Computed values

r2SCAN shifted to the HSE06 gap with spin–orbit coupling gives Pb2HfTiO6 in I4mm an onset of direct absorption at 1 per μm of 3.74 eV, a computed onset above band gap of 0.39 eV, an onset of direct absorption at 10 per μm of 4.28 eV, a direct absorption at 589 nm of 0.00 per μm and an efficiency of an ideal solar cell 0.5 μm thick by direct absorption of 0.4 %. r2SCAN+rVV10 shifted to the HSE06 gap gives RbCrP2Se3S4 in C2 an onset of direct absorption at 1 per μm of 2.82 eV, a computed onset above band gap of 0.04 eV, an onset of direct absorption at 10 per μm of 3.15 eV, a direct absorption at 589 nm of 0.00 per μm and an efficiency of an ideal solar cell 0.5 μm thick by direct absorption of 6.6 %. r2SCAN shifted to the HSE06 gap gives B-type lutetium(III) oxide an onset of direct absorption at 1 per μm of 5.81 eV, a computed onset above band gap of 0.10 eV, an onset of direct absorption at 10 per μm of 6.41 eV, a direct absorption at 589 nm of 0.00 per μm and an efficiency of an ideal solar cell 0.5 μm thick by direct absorption of 0.0 %. r2SCAN+U shifted to the HSE06 gap gives MnZr₄(PO₄)₆ in No. 148 an onset of direct absorption at 1 per μm of 6.06 eV, a computed onset above band gap of 0.34 eV, an onset of direct absorption at 10 per μm of 6.49 eV, a direct absorption at 589 nm of 0.00 per μm and an efficiency of an ideal solar cell 0.5 μm thick by direct absorption of 0.0 %.